Computed values

RPBE ΔSCF on r²SCAN+rVV10 geometries predicts that a surface Ir atom (bonded to 9 Ir, and to Cl and Mo of the adsorbate; 0.1 Å above the adsorbate-free surface's top heavy atom) beside intact adsorbed MoO2Cl2 on clean Ir(111) (coverage 0.98 per nm²) (remark: its lab check passed, but had no case like this; partly dissociated, with a bond stretched by over 18%; at best metastable, as a reacted form is lower) has a core-level Ir 4f7/2 binding energy (from the Fermi level, calibrated to one measured line) of 60.53 eV and a core-level Ir 4f7/2 binding-energy shift (relative to the substrate's own line) of -0.28 eV.